DFT results

Formula; Space group; Case; Theory; Remark; Result
benitoite-type BaSi4O9; -; C_O, Wyckoff site 6k, x = 0.4, y = 0.26, z = 0.25; r2SCAN with HSE06 band edges; further charges may be stable; "(0/-1) acceptor level above the valence band 3.00 eV; (0/-1) acceptor level below the conduction band 3.19 eV; (-1/-2) double acceptor level above the valence band 4.67 eV; (-1/-2) double acceptor level below the conduction band 1.52 eV"
SrCa2BiN; No. 123; Bi_N; r2SCAN+rVV10 with HSE06 band edges; -; "number of unpaired electrons in the +1 charge state 1; number of unpaired electrons in the 0 charge state 0.00"
Zn0.375Mg0.625Al2O4; No. 227; randomly mixed alloy; DFT (r2SCAN); -; "mixing enthalpy ΔH_mix -0.7 meV/atom; regular solution parameter Ω -0.022 eV per shared site; density 3.97 g/cm3; relative excess volume V^E/V_Vegard 0.0 %"
Tl2PbGeS4; No. 14; (30-2) face, S (out of TlPbGeS3) termination above half a layer of TlS, Tl0.5Pb0.5Ge0.5S0.5 (out of TlPbGeS3), Tl0.5Pb0.5Ge0.5S2.5 (out of TlPbGeS3), half a layer of TlS, TlS, TlPbGeS2 (out of TlPbGeS3) and TlPbGeS3, from the bulk band edges; hybrid DFT (HSE06); -; ionization energy 5.8 eV
LaCuTeS; No. 14; Zr_La, in the growth limit that most favours this defect; r2SCAN with HSE06 band edges; further charges may be stable; defect formation enthalpy with the Fermi energy at midgap 1.14 eV
U3Fe4Ge4; No. 71; (100) face, U3Fe4Ge4 termination above U3Fe4Ge4; DFT (r2SCAN); -; "local magnetic moment of the topmost Fe atoms 2.89 μ_B; local magnetic moment of the topmost U atoms 2.61 μ_B"
monoclinic HfO2; -; F_O–N_i center; hybrid DFT (HSE06); F_O–N_i can rearrange into a lower defect; "metastable (+2/+1) double donor level above the valence band 2.22 eV; metastable (+2/+1) double donor level below the conduction band 3.47 eV; metastable (+1/0) donor level above the valence band 2.22 eV; metastable (+1/0) donor level below the conduction band 3.47 eV; metastable (0/-1) acceptor level above the valence band 3.98 eV; metastable (0/-1) acceptor level below the conduction band 1.71 eV"
AgPO3; No. 14; -; DFT (r2SCAN); -; enthalpy of formation -1.7 eV/atom
Ba2Si3O8; No. 14; Vac_O, Wyckoff 4e, fractional coordinates (0.23, 0.23, 0.48), defect formation energy minimized over allowed chemical potentials; r2SCAN with HSE06 band edges; further charges may be stable; "formation energy in the +1 charge state with the Fermi level at the valence band maximum -1.88 eV; formation energy in the 0 charge state with the Fermi level at the valence band maximum 1.20 eV"
angelellite (Fe4O3(AsO4)2); P-1; (1-11) surface, ending in O over FeO; r2SCAN+U; -; "occupied surface-state level above the bulk VBM 0.13 eV; half the trace of the surface stress tensor (tensile positive) 0.2 N/m"
ScCo3B2; No. 191; (0001) face, ScB2 termination above 3 Co and, on the other side, 3 Co termination above ScB2; DFT (r2SCAN); -; "avg. surface energy γ_s 3.10 J m⁻²; mean tensile surface stress τ (in-plane average) 2.5 N/m"
ordered Mg0.5Zn1.5Hf; No. 123; (100) face, 3 Zn termination above MgHf2; DFT (r2SCAN); -; work function 4.2 eV
alpha-quartz SiO2; P3221; B on Si's site next to N on O's site; PBE0; "B_Si–N_O(+2) has rearranged away from the named sites; the host may rearrange around B_Si–N_O(+2)"; binding energy of the complex ((B_Si-N_O)[+2] formed from B_Si[+1] + N_O[+1], > 0 is attractive) 2.77 eV
epsilon-Ag2V4O11; -; small electron polaron; DFT (r2SCAN); no self-trapped carrier was found; self-trapping energy 0.00 eV
MgMn3Ru3As4; No. 187; (10-11) face, Mg termination above Ru; DFT (r2SCAN); -; work function 3.7 eV
La6Co13Sn; No. 140; (101) face, La termination above Co and LaCo and, on the other side, Co termination above La, Co and Co; DFT (r2SCAN); -; "avg. surface energy γ_s 1.43 J m⁻²; mean tensile surface stress τ (in-plane average) 1.0 N/m"